Computed values

ordered Cd0.5Mg0.5Cl2 (C2/m, No. 12), freestanding sheet, 3 ML | PBE+D3(BJ) | electron affinity 3.84 eV
Ta2O5 (Pmmn), (010) surface, 19.5 Å film | DFT (PBE) | electron affinity 4.35 eV [measured: Ta2O5 (phase not stated): electron affinity 3.3 eV]
tetragonal HfO2 (100), film thickness 5.4 Å | PW91 | electron affinity 2.00 eV [measured: HfO2 (phase not stated): electron affinity 2.5 eV]
Mo3WS4Se4 (R3m), sheet, 2 layers | vdW-DF (remark: doubtful) | electron affinity 3.82 eV
pseudobrookite MgTi2O5 (001), film thickness 15.2 Å | DFT (PBE) | electron affinity 3.94 eV
3R-WS2, freestanding sheet, 2 ML | DFT (LDA) (remark: doubtful) | electron affinity 4.13 eV
ordered Ga0.6Al0.4Sb, (11-20)-cut slab, slab thickness ca. 9 Å, Miller indices {110} in the underlying cubic lattice, As substitution at the outermost Sb positions | HSE06@PBE | electron affinity 3.93 eV
alpha-quartz SiO2 (0001), film thickness 5.5 Å | DFT (r2SCAN) | electron affinity 4.47 eV [measured: SiO2 (amorphous): electron affinity 0.9 eV (300 K, approximate)]